crystal	symmetry	case	functional	remark	result
isolated slab with 6 metal-atom layers built from bulk P42/nmc HfO2 in the (110) orientation	-	hkl in the 3.6 × 3.6 × 5.2 Å cell setting, 1 NH3/26 Å² adsorbed on each face	PBEsol on r2SCAN+rVV10 geometries	not checked against measurements; the film left that phase as it relaxed, and what it became depends on the search; sensitive to the arrangement of H	absolute value of the vacuum-level discontinuity across the film 0.00 eV
Nb-for-W substitution in amorphous WN	-	mean value over the sites sampled	r2SCAN meta-GGA	not checked against measurements; a learned potential made the glass	E_sub (vs. bulk Nb and bulk W) -1.64 eV
t-phase Hf0.5Zr0.5O2 (space group P42/nmc) with 9.38 cation% Ti	-	σ = 0, single SQS configuration, Zr15Hf14Ti3O64	r2SCAN meta-GGA	not checked against measurements	minimum pseudocubic lattice parameter 5.055 angstrom; bpc (apc ≤ bpc ≤ cpc) 5.085 angstrom; length of the longest pseudocubic cell edge 5.249 angstrom
B2H6 on pristine cubic (bixbyite) Y2O3(111)	-	coverage 0.52 × 10¹⁴ cm⁻², molecular state	r2SCAN+rVV10	at best metastable, as a reacted form is lower in r2SCAN+rVV10	shortest interfacial H-Y bond, adsorbate H to substrate Y 2.48 angstrom; largest change in B-H bond length on adsorption 0.028 angstrom
N adatom adsorbed above the outer S atomic plane of free-standing monolayer Janus 2H-MoSSe	-	-	r2SCAN+rVV10	the same atoms are lower as another defect; not checked against measurements	neutral-state formation energy with gaseous N2 as the reference phase 3.60 eV
Ni(OAc)2 → Ni(OAc) + OAc (gas phase)	-	-	r2SCAN-D4//ωB97X-D3(BJ)	not checked against measurements; a ground state's spin is unsure	D_0 4.17 eV
baddeleyite (ZrO2)	-	Ge_Zr, q = -1, S = 1/2, approximately C1 symmetry	DD-PBE0 on HSE06 geometries	this charge is never the stable one	total spin population on the Ge atoms 0.48 electrons; total spin population on the O atoms 0.47 electrons; total spin population on the Zr atoms 0.05 electrons
dissociative electron ionisation of an isolated LaFCl2 molecule giving neutral LaCl2, F⁺ and 2 outgoing electrons	-	-	r2SCAN-D4//ωB97X-D3(BJ)	not checked against measurements	thermodynamic threshold energy at 0 K 24.26 eV
H2O on the fully Si–CH3 terminated Si(111) surface	-	coverage 0.87 × 10¹⁴ cm⁻², molecular state	HSE06-D3//r2SCAN+rVV10	not checked against measurements	adsorption energy E_ads (negative = exothermic) -0.11 eV
SrPdAs	P63/mmc	r2SCAN structure	PBEsol + Boltzmann transport with a constant mean free path	the same calculation in r2SCAN missed its lab check; so anisotropic that a polycrystal's value can lie far from the mean	low-field ordinary Hall constant at 295 K for a field applied along the a direction (positive if hole-like) 6.80 ×10⁻¹⁰ m³/C; 295 K low-field ordinary Hall coefficient (B along c, electrons negative, holes positive) 4.83 ×10⁻¹⁰ m³/C; 295 K ordinary Hall coeff. (low field, avg. over directions, − for electrons, + for holes) 6.14 ×10⁻¹⁰ m³/C
Ge(100)-(2×1), with one H on each dimer atom	-	etch step (*Ge)2(*GeH)GeH + H2O(g) → (*Ge)2GeH(OH) + *GeH2 (H2O breaking the Ge-Ge dimer bond), 1.28 nm² cell	r2SCAN+rVV10	this method missed its lab check on barriers	energy barrier from the adsorbed reactants to the transition state 1.31 eV; ΔE‡ measured from the separated reactants 1.11 eV; energy barrier for the reverse reaction 1.05 eV; overall energy barrier (largest rise from any state to a later one) 1.31 eV
amorphous In-Ga mixed oxide with a molar In-to-Ga ratio of 3:1	-	O atom (bonded to 3 In and 1 Ga at 1.89 to 2.36 Å), undefected host, quenched structure no. 2	r2SCAN meta-GGA	such values missed their lab check; a learned potential made the glass	nuclear quadrupole coupling constant C_Q of ¹⁷O -2.45 MHz; EFG asymmetry parameter η 0.78
adsorbate-free Cu (111) facet	-	N atom (in N2; bonded to N, and to Cu of the surface) of reacted N2O (split into N2 (on Cu) and O (on Cu)), at a coverage of 1.14/nm²	r2SCAN ΔSCF on r2SCAN+rVV10 geometries	not checked against measurements; other products may be lower	core-level N 1s binding-energy shift (relative to N bonded to N and O in gaseous N2O, after adding the adsorbate-free surface's work function) -7.07 eV; initial-state part of the N 1s shift (relative to N bonded to N and O in gaseous N2O, after adding the adsorbate-free surface's work function) -2.34 eV; final-state (screening) part of the N 1s shift (relative to N bonded to N and O in gaseous N2O, after adding the adsorbate-free surface's work function) -4.73 eV
transition state in the aqueous cleavage of the Si-H bond of Si(SiH3)3-H (a cluster model of silicon) by HF with acetic acid	-	3 further explicit waters, etchant at 1 mol/L, its parts already together, direct path with no adduct; at this point: Si-F forms, Si-H breaks and 5 H transfers	ωB97M-V/SMD//B3LYP-D4	-	Wiberg bond order between the central Si and the leaving H 0.40; intrinsic atomic orbital (IAO) charge on the Si center 0.38 e; IAO atomic charge on the departing H atom -0.30 e; WBI(Si–F, forming) 0.37
a-InGaZnO4 cooled at a rate of 3 × 10¹² K/s	-	In atom (bonded to 5 O; 2.51 Å from the defect) at an O vacancy holding two H (charge 0; as two H on metals; the missing O was bonded to 1 In, 1 Ga and 2 Zn; nearest metals Ga at 1.9 Å, Zn at 2.2 Å, In at 2.4 Å, Zn at 2.5 Å and Ga at 3.5 Å)	HSE06 on r2SCAN geometries	such values missed their lab check, which had only other elements; a learned potential made the glass	¹¹⁵In quadrupolar coupling constant C_Q -206 MHz
unimolecular decomposition of CH2FO(g) to HCOF(g) and H(g)	-	parent molecule: fluoromethoxy radical	r2SCAN-D4//ωB97X-D3(BJ)	not checked against measurements	D_0 0.60 eV
lanthanum and scandium co-doped monoclinic HfO2 (P21/c) on 6.25% and 6.25% of cation sites respectively, with 3.12% of O sites vacant for charge compensation	-	σ = 0, single SQS configuration, Hf28La2Sc2O62	HSE06 hybrid DFT	not checked against measurements	orientationally averaged ε∞ 4.20
the reaction N2H4* → NH2NH* + H* on Rh(211) precovered with 9.4 NH per nm²	-	1.07 nm² cell	rev-vdW-DF2	the surface itself rearranges	breaking N-H bond distance at the TS 1.81 angstrom; magnitude of the imaginary frequency at the transition state in the rigid-slab approximation 201 1/cm; net Bader charge on the adsorbate in the activated complex -0.09 e; zero-point vibrational energy correction to the forward reaction barrier -0.18 eV
alpha-Al2O3	R-3c	S on O's site, net spin 0 μB at charge +4 and 1 μB at charge +3	HSE06 + one-dimensional multiphonon theory	it has rearranged away from the named sites; one charge is never the lowest (negative U); an unsure charge correction; the carrier changes its orbital on the way; from an extrapolated curve; other routes probably dominate; such values missed their lab check badly, and real capture can be far faster	direct nonradiative multiphonon electron capture cross section at T = 300 K, initial charge state +4 2.8e-19 cm²; direct nonradiative multiphonon electron capture cross section at T = 150 K, initial charge state +4 2.2e-19 cm²; direct nonradiative multiphonon electron capture cross section at T = 450 K, initial charge state +4 7.2e-19 cm²; electron trapping coefficient at 300 K via direct multiphonon emission, trap charge state +4 prior to capture 5.3e-12 cm³/s; activation energy of the electron capture cross-section near 300 K, charge state +4 0.04 eV
gas-phase reaction Be(NEtMe)2 → Be(NHMe)(NEtMe) + C2H4	-	-	transition-state theory on CCSD(T)//PBE0-D3(BJ)	not checked against measurements	log10(k∞/s⁻¹) at 200 °C -19.0; log10(k∞/s⁻¹) at 300 °C -13.2; log10(k∞/s⁻¹) at 400 °C -9.2
gaseous SiOBr	-	name: bromooxosilicon	ωB97M-V//ωB97X-D3(BJ)	-	ΔE for cation relaxation from the neutral equilibrium structure -0.93 eV; negative-ion energy change on relaxing from the neutral's geometry -0.57 eV
amorphous Ga-Zn oxide (Ga:Zn = 1:1)	-	O atom (bonded to 3 Ga; 2.50 Å from the defect) at interstitial H (charge -1; as H on metal; nearest metals Zn at 1.6 Å, Zn at 1.9 Å, Ga at 2.2 Å, Ga at 3.0 Å and Ga at 3.1 Å)	r2SCAN meta-GGA	not checked against measurements; a learned potential made the glass; usually not the lowest form at this charge; without the cell's charged background, about 0.2 eV higher per unit of positive charge; with the core hole its sign may differ	O 1s XPS binding energy shift (initial-state approximation) referenced to the mean of all O sites in the defect-free film 0.71 eV; initial-state ΔBE(O 1s) vs. the same atom without the defect -0.16 eV
tetragonal Al2Cu	No. 140	B bound to the Al vacancy, 4 Al and 4 Cu around B, counting Al vacancy formation relative to pure Al, B chemical potential set by its α-rhombohedral phase	PBEsol on rescaled r2SCAN geometries	not checked against measurements	solution energy without ZPE correction 2.07 eV
dissociative electron ionisation of an isolated FeF(CO)3 molecule giving neutral Fe(CO)3, F⁺ and 2 outgoing electrons	-	-	r2SCAN-D4//ωB97X-D3(BJ)	not checked against measurements; a ground state's spin is unsure	thermodynamic threshold energy at 0 K 21.71 eV
SiI2* → SiI* + I* on the (100) surface of CoSi	-	-	non-spin-polarized r2SCAN+rVV10//rev-vdW-DF2	the same calculation in rev-vdW-DF2 missed its lab check; these minima needn't be the lowest	forward activation energy from the local minimum immediately preceding the transition state 0.264 eV; reverse barrier height measured from the first local minimum past the saddle point 0.082 eV
wurtzite AlN with Zn on 8.33% of the cation sites and O on 8.33% of the anion sites	-	stress-free, one quasi-random Al44Zn4N44O4 cell	r2SCAN+rVV10	-	average effective coordination number of O 3.4; mean interatomic distance from O to its bonded neighbors 1.900 angstrom
amorphous InGaZnO_x (In/Ga/Zn molar ratio 1/3/6)	-	Zn atom (bonded to 4 O at 1.93 to 2.07 Å), undefected host, quenched structure no. 4	r2SCAN with semicore states	such values missed their lab check; a learned potential made the glass	⁶⁷Zn NQCC (C_Q) 15.7 MHz
amorphous Si4O5N2	-	one CH4 molecule, at one cell's lowest site, centred 3.24 Å from the nearest atom of the undisturbed glass, closest contact H to O 2.46 Å	PBE0-D3(BJ) on r2SCAN+rVV10 geometries	not checked against measurements; a learned potential made the glass	solution energy (relative to the free gas, negative if bound) -0.32 eV
gas-phase ion-pair formation e⁻ + B(tBu)Cl2 → BCl2⁻ + tBu⁺ + e⁻	-	-	ωB97M-V//ωB97X-D3(BJ)	not checked against measurements	thermodynamic threshold energy at 0 K 9.38 eV
pre-reaction complex of the gas-phase insertion RhCl(CO)2 + SiF2 → Rh(SiClF2)(CO)2	-	singlet state	r2SCAN-D4//ωB97X-D3(BJ)	not checked against measurements	enthalpy change from the free reactants at 298 K -164.7 kJ/mol
gas-phase reaction TiCl3(dmae) → TiCl3 + dmae	-	dmae: 2-dimethylaminoethoxo	ωB97M(2)//PBE0-D3(BJ)	not checked against measurements	BDE_298 447.0 kJ/mol
tetragonal RhMg2	No. 139	-	r2SCAN+SOC + Boltzmann transport	the same calculation in r2SCAN missed its lab check	ρa(373 K), phonon-limited 8.94 uOhm cm; electrical resistivity due to phonon scattering at 373 K, current along c 6.35 uOhm cm; direction-averaged phonon-limited resistivity at 373 K 7.87 uOhm cm